1. Ag₄AsF (R-3m, rhombohedral): PBE mean density of states in a window of roughly ±0.2 eV centred on E_F 0.180 states/eV per atom
2. ordered AlP₀.₇₅As₀.₂₅ (Amm2, orthorhombic), -1.2% axial strain in the [010] direction: HSE06 computed smallest direct gap 2.186 eV
3. PtLi₂H₄ (I4/mmm, tetragonal): HSE06 computed E_gap 2.84 eV
4. antimony(III) selenide (Sb₂Se₃), 2D sheet: HSE06@PBE computed E_gap 1.22 eV
5. MoTa₅N₆ (P-6m2, hexagonal), +2.4% isotropic strain within the (0001) plane: vdW-DF-C09 atomic volume 11.0 A^3/atom
6. Al₄Ni₃Pt (Pm, monoclinic), +1% axial strain in the [010] direction: PBEsol mean density of states in a window of roughly ±0.2 eV centred on E_F 0.358 states/eV per atom, E(ε) − E(0) 0.853 meV per atom, σ (uniaxial, tension positive) 2.130 GPa
7. HfZrO4 (Pc): r²SCAN atomic volume 11.6 A^3/atom
8. WTi (P2₁/m, monoclinic): r²SCAN atomic volume 16.1 A^3/atom